First-principles data

1. elementary step COOH* + * → CO* + OH* on Rh(100): rev-vdW-DF2 (remark: this method missed its lab check; the saddle is mainly another motion than the bond's breaking) activation barrier from the adsorbed reactant 0.59 eV
2. bond-breaking step MoO2Cl2* → MoO2Cl* + chlorine adatom on molybdenum (110) with a preadsorbed CH3 density of 3.6 nm⁻², A = 1.12 nm²: optB88-vdW//rev-vdW-DF2 (remark: the same calculation in rev-vdW-DF2 missed its lab check on clean surfaces' barriers) activation barrier from the adsorbed reactant 0.47 eV
3. reaction Ru(cod)(CO)3* → Ru(cod)(CO)2* + CO* on Ru(0001) precovered with 10.1 H per nm², 1.59 nm² cell, cod: 1,5-cyclooctadiene: rev-vdW-DF2 (remark: this method missed its lab check on clean surfaces' barriers; a bond is so stretched that an adsorbate may be little more than its pieces; a ligand is bound by another atom than usual; the search may have missed a lower arrangement of the layer) activation barrier from the adsorbed reactant 0.05 eV